First-principles data

Task: estimate the r2SCAN on r2SCAN+rVV10 geometries result for a surface Mo atom (bonded to 10 Mo, and to F of the adsorbate; level with the adsorbate-free surface's top heavy atom; one of 4 alike) beside intact adsorbed MoF6 on bare Mo(110) (coverage 0.89 per nm²) (remark: at best metastable, as a reacted form is lower).
Answer: Mo Bader charge (ground state) 0.20 e, Bader charge on core-ionised Mo, counting the hole's positive charge -0.22 e and spread of initial-state Mo 3d5/2 binding-energy shifts over like sites (maximum minus minimum) 0.20 eV